* FeCrV2 [Fm-3m, no. 225], +4.5% shear strain between [110] and [001]: PBEsol density of states within about 0.2 eV of the Fermi level 0.475 states/eV per atom, mean Fermi velocity 2.734 10⁵ m/s, energy relative to the unstrained cell 5.908 meV/atom, shear stress 3.718 GPa
* V8W [I4/mmm]: rev-vdW-DF2 density of states within about 0.2 eV of the Fermi level 1.512 states/eV per atom